DFT results

r2SCAN+rVV10 gives a cluster of 4 Re atoms on α-cristobalite SiO$_{2}$(101) with 4.9 surface F per nm² (lowest-energy geometry found, no chemical reaction with the support) (remark: this method missed its lab check; rests on an intact structure that is metastable against reacting with the surface) an E$_{b}$ = [n E$_{adatom}$/slab − E$_{cluster}$/slab − (n − 1) E$_{slab}$]/n of 3.04 eV, an adatom detachment energy (one atom, final state an isolated adatom) of 5.17 eV, an E$_{f}$/atom, referenced to the bulk metal of 4.74 eV, a per-atom atomisation energy of the adsorbed cluster into gas-phase atoms, leaving the clean slab of 3.22 eV and an energy required to break up into separate 2- and 2-atom clusters on the surface of 5.48 eV.

r2SCAN+rVV10 predicts that 3-atom In cluster on clean Si(100), p(2×2) asymmetric-dimer reconstruction (lowest-energy geometry found, no chemical reaction with the support) (remark: this method missed its lab check) has an E$_{b}$ = [n E$_{adatom}$/slab − E$_{cluster}$/slab − (n − 1) E$_{slab}$]/n of 0.34 eV, an adatom detachment energy (one atom, final state an isolated adatom) of 0.18 eV and a per-atom atomisation energy of the adsorbed cluster into gas-phase atoms, leaving the clean slab of 3.10 eV.

rev-vdW-DF2 predicts that a 6-atom Re cluster on bare β-Si3N4(0001) (lowest form found, unreacted with the surface) (remark: the same calculation in r2SCAN+rVV10 missed its lab check; the surface is metastable, as it has a lower form) has an E$_{b}$ = [n E$_{adatom}$/slab − E$_{cluster}$/slab − (n − 1) E$_{slab}$]/n of 0.75 eV, an adatom detachment energy (one atom, final state an isolated adatom) of 1.25 eV, an E$_{f}$/atom, referenced to the bulk metal of 1.64 eV, a per-atom atomisation energy of the adsorbed cluster into gas-phase atoms, leaving the clean slab of 6.44 eV and an energy required to break up into separate 3- and 3-atom clusters on the surface of -1.53 eV.

rev-vdW-DF2 gives a cluster of 3 Sn atoms on pristine, unpassivated wurtzite ZnO(10$\bar{1}$0) (lowest-energy geometry found, no chemical reaction with the support) (remark: the same calculation in r2SCAN+rVV10 missed its lab check; rests on an intact structure that is metastable against reacting with the surface) an E$_{b}$ = [n E$_{adatom}$/slab − E$_{cluster}$/slab − (n − 1) E$_{slab}$]/n of 0.64 eV and an adatom detachment energy (one atom, final state an isolated adatom) of 1.19 eV.